revPBE gives Cd2SeTe in P-6m2, No. 187 a volume of 27.1 Å^3/atom.
SCAN gives Pt2PdNiSi4 in Pm (remark: doubtful: it includes the strain energy of another functional's geometry) a formation energy from the elements of -0.67 eV per atom.
PET-OMat-S (machine-learned potential) gives FeNi2 in I4/mmm (on the lattice of PtNi2) (remark: without LO-TO splitting) a highest Γ-point phonon frequency of 228 1/cm.
PET-MAD-S 1.6 (machine-learned potential) predicts that InSn in P63/mmc has a lowest zone-center optical phonon frequency (negative if imaginary) of 75.22 1/cm.